Computed values

Q: What does transition-state theory on rev-vdW-DF2//r²SCAN+rVV10 give for bis(cyclopentadienyl)dimethylhafnium adsorbed on a full inhibitor layer of acetic acid (bound by AcOH + OH* → C2H3O2* + H2O; 3.4 per nm²), less one molecule per cell, on OH-terminated amorphous SiO<sub>2</sub> (4.1 OH nm⁻²) (surface cell area 1.45 nm², p = 10 Pa) (remark: not checked against measurements; one patch of a glass that a learned potential made; the slab has a lower form; with estimated vibrations)?
A: The log10 of the equilibrium fractional coverage by the intact molecule, ignoring reactions (250 °C) is -8.1.